First-principles data

r2SCAN on HSE06 geometries gives the Hf_Al–Va_Al pair in θ-Al2O3 (C2/m, no. 12) (charge -1, spin 1/2, on the Al site with 4 O at a mean 1.77 Å and the Al site with 6 O at a mean 1.93 Å, about Cs symmetry, nucleus: O with 4 Al at 1.80 to 2.07 Å, 2.62 Å from the atom with the most spin, mean of 2 alike) a ¹⁷O quadrupole coupling constant of -0.90 MHz and an atomic spin population (Voronoi partitioning) of 0.036 electrons.

r2SCAN on HSE06 geometries predicts that La on Hf's site next to Ta on Hf's site in HfO2 (Pca21) (charge +1, spin 1/2, about C1 symmetry, nucleus: O with 3 Hf at 2.03 to 2.15 Å, 4.54 Å from the atom with the most spin) (remark: a lower, rearranged state exists; the electron may be partly the host's own) has a ¹⁷O quadrupole coupling constant of 1.30 MHz and an atomic spin population (Voronoi partitioning) of 0.030 electrons.

DD-PBE0 on HSE06 geometries predicts that the Si_Hf–W_Hf pair in ordered Hf0.5Zr0.5O2 (Pc, no. 7) (polar orthorhombic phase, Hf and Zr in alternate (001) planes, charge 0, spin 1, about C1 symmetry, nucleus: O with 1 W at 2.08 Å, 2 Zr at 2.15 to 2.23 Å and 1 Hf at 2.24 Å, 2.08 Å from the atom with the most spin) (remark: the sign means little, as η is near 1) has a ¹⁷O quadrupole coupling constant of 1.45 MHz.

r2SCAN on HSE06 geometries gives the Hf_Zr–Mg_Zr pair in monoclinic ZrO2 (charge -1, spin 1/2, about C1 symmetry, nucleus: O with 2 Zr at 1.99 to 2.02 Å and 1 Mg at 2.14 Å, 2.77 Å from the atom with the most spin) (remark: this charge is never the stable one) a ¹⁷O quadrupole coupling constant of 1.21 MHz and an atomic spin population (Voronoi partitioning) of 0.039 electrons.

HSE06 gives the Y_Hf–Va_O pair in hafnon (HfSiO4) (charge 0, spin 1/2, about Cs symmetry, nucleus: O with 1 Si at 1.63 Å and 2 Hf at 2.11 to 2.31 Å, 3.29 Å from the atom with the most spin, mean of 2 alike) (remark: this charge is never the stable one; the sign means little, as η is near 1) a ¹⁷O quadrupole coupling constant of -3.00 MHz and an electric field gradient asymmetry parameter of 0.96.